Task: estimate the r2SCAN+rVV10 shifted to the HSE06 gap result for C₃H₅N₃O₅Sr [No. 46].
Answer: photon energy hν at the 1 per micron onset of direct absorption 5.98 eV, computed absorption onset energy minus bandgap 0.00 eV, photon energy hν at the 10 per micron onset of direct absorption 6.01 eV, optical absorption coefficient for vertical transitions at a wavelength of 589 nm 0.00 per μm and photovoltaic efficiency limit of a 0.5 μm film from direct optical transitions 0.0 %